C on O's site with added H near the interface of amorphous Al2O3 on bixbyite In2O3(001), 0.4 Å into the amorphous Al2O3 from interface 1
functional: HSE
remark: one site in one model; includes a wider rearrangement of the stack; the defect moves or rebonds away from this site; not checked against measurements
hydrogen binding energy (positive when bound, relative to the free atom) for a charge-conserving reaction at q = +4: 1.63 eV

N on Si's site with added H near the interface of SiO2 on Si(001) (model 3), 3.9 Å into the Si from interface 1
functional: HSE
remark: one site in one model; not checked against measurements
hydrogen binding energy (positive when bound, relative to the free atom) for a charge-conserving reaction at q = 0: 3.26 eV
binding energy relative to an isolated H atom with the Fermi level at the Si valence band maximum (positive = bound): 3.26 eV
E_bind (isolated H atom reference, E_F = E_V + E_g/2 of Si, > 0 if bound): 3.26 eV
energy gained on binding a free hydrogen atom when the Fermi level lies at the conduction band minimum of silicon: 2.81 eV

near-interface Ga vacancy with added H in an amorphous HfO2/amorphous InGaZnO4 stack, a-InGaZnO4 side of interface 1, d = 1.0 Å
functional: r²SCAN
remark: one site in one model; includes a wider rearrangement of the stack; an unsure charge correction; a broken-symmetry spin state; not checked against measurements
hydrogen binding energy (positive when bound, relative to the free atom) for a charge-conserving reaction at q = +4: 4.83 eV
binding energy of H relative to a free H atom (positive if bound), Fermi level at the VBM of amorphous InGaZnO4: 4.83 eV

V_O–H complex near the HfO2/GaN(0001) interface, 0.8 Å into amorphous HfO2 from interface 1 (Ga face, (0001), of GaN)
functional: HSE
remark: one site in one model; includes a wider rearrangement of the stack; a lower structure may be missing; not checked against measurements
H binding energy E_b (free-atom reference, positive if bound, E_F at GaN midgap): 3.14 eV

nitrogen vacancy with an added hydrogen atom near the interface of SiO2 deposited on the polar faces of GaN, distance from interface 2 5.9 Å, within GaN, (000-1) N-face in contact with SiO2
functional: r²SCAN
remark: one site in one model; not checked against measurements
hydrogen binding energy (positive when bound, relative to the free atom) for a charge-conserving reaction at q = +1: 1.39 eV
hydrogen binding energy (positive when bound, relative to the free atom) for a charge-conserving reaction at q = 0: 2.33 eV
E_b vs. free H atom (E_F = E_c of GaN, > 0 if bound): 2.32 eV

C on O's site with added H near the interface of amorphous Al2O3 on amorphous InGa3Zn2O8, 1.8 Å into the amorphous InGa3Zn2O8 from interface 1
functional: HSE
remark: one site in one model; includes a wider rearrangement of the stack; an unsure charge correction; the passivant doesn't stay bonded at the defect; its depth differs with its charge; not checked against measurements
hydrogen binding energy (positive when bound, relative to the free atom) for a charge-conserving reaction at q = +4: 1.61 eV

an O vacancy with added H near the interface of Si4O5N2 on Si(001), 4.7 Å into the amorphous Si4O5N2 from interface 1
functional: r²SCAN
remark: one site in one model; the defect moves or rebonds away from this site; its rebonding leaves an atom further out short of a bond; the passivant doesn't stay bonded at the defect; its depth differs with its charge; not checked against measurements
hydrogen binding energy (positive when bound, relative to the free atom) for a charge-conserving reaction at q = +2: 2.24 eV

Ga-site vacancy with H added, near the interface of Si3N4 on the polar faces of Al0.25Ga0.75N, depth 3.2 Å in Al0.25Ga0.75N from interface 1 between metal-polar (0001) Al0.25Ga0.75N and Si3N4
functional: r²SCAN
remark: one site in one model; a broken-symmetry spin state; not checked against measurements
hydrogen binding energy (positive when bound, relative to the free atom) for a charge-conserving reaction at q = +1: 3.72 eV

defect complex of N_O and H near the interface of amorphous HfO2 on amorphous In3GaZn2O8, a-In3GaZn2O8 side of interface 1, d = 6.4 Å
functional: HISS
remark: one site in one model; includes a wider rearrangement of the stack; the passivant doesn't stay bonded at the defect; its depth differs with its charge; not checked against measurements
hydrogen binding energy (positive when bound, relative to the free atom) for a charge-conserving reaction at q = +3: 4.10 eV

substitutional P on the Si site with added H near the Si3N4/Si(001) interface, distance from interface 1 into the Si: 1.2 Å
functional: HSE
remark: one site in one model; not checked against measurements
hydrogen binding energy (positive when bound, relative to the free atom) for a charge-conserving reaction at q = +1: 1.59 eV
hydrogen binding energy (positive when bound, relative to the free atom) for a charge-conserving reaction at q = 0: 3.11 eV
binding energy relative to an isolated H atom with the Fermi level at the Si valence band maximum (positive = bound): 2.10 eV
E_bind (isolated H atom reference, E_F = E_V + E_g/2 of Si, > 0 if bound): 2.17 eV
energy gained on binding a free hydrogen atom when the Fermi level lies at the conduction band minimum of silicon: 2.73 eV

B on Si's site with added H near the interface of pseudomorphic Si0.75Ge0.25 on Si(001), 7.5 Å into the Si from interface 1
functional: HISS
remark: one site in one model; the passivant doesn't stay bonded at the defect; not checked against measurements
hydrogen binding energy (positive when bound, relative to the free atom) for a charge-conserving reaction at q = -1: 0.18 eV

nitrogen dangling bond with two Si neighbours and one Ga neighbour plus an added H atom, near the interface of Si3N4 grown on the polar faces of GaN, 1.3 Å into amorphous Si3N4 from interface 1 (Ga face, (0001), of GaN)
functional: HISS
remark: one site in one model; the carrier is trapped on other atoms nearby; a lower structure may be missing; a form with H as a separate proton is probably lower; not checked against measurements
hydrogen binding energy (positive when bound, relative to the free atom) for a charge-conserving reaction at q = 0: 4.58 eV

near-interfacial V_O defect with one H atom added, a-SiO2 on a-InGaZnO4, model #2, a-SiO2 side of interface 1, d = 1.7 Å
functional: HSE
remark: one site in one model; includes a wider rearrangement of the stack; not checked against measurements
hydrogen binding energy (positive when bound, relative to the free atom) for a charge-conserving reaction at q = -1: 4.28 eV

near-interface Pt_Si–H complex in HfO2/SiO2/Si0.75Ge0.25(001) with Si0.75Ge0.25 strained to Si, d = 3.1 Å into Si0.75Ge0.25, measured from interface 1 (SiO2 on the upper (001) face of Si0.75Ge0.25)
functional: r²SCAN
remark: one site in one model; not checked against measurements
hydrogen binding energy (positive when bound, relative to the free atom) for a charge-conserving reaction at q = 0: 2.27 eV
hydrogen binding energy (positive when bound, relative to the free atom) for a charge-conserving reaction at q = -1: 2.52 eV
binding energy of H in the p-type limit (E_F at the Si0.75Ge0.25 VBM, free-atom reference, positive if bound): 2.27 eV
H binding energy E_b (free-atom reference, positive if bound, E_F at Si0.75Ge0.25 midgap): 2.49 eV
E_b vs. free H atom (E_F = E_c of Si0.75Ge0.25, > 0 if bound): 2.52 eV

(V_O + H) complex near the interface of a HfO2/SiO2 stack on a Si(001) substrate (model 2), 0.8 Å deep in a-SiO2 from interface 1 (top (001) surface of Si)
functional: HSE
remark: one site in one model; the passivant doesn't stay bonded at the defect; includes a wider rearrangement of the stack; not checked against measurements
hydrogen binding energy (positive when bound, relative to the free atom) for a charge-conserving reaction at q = 0: 0.86 eV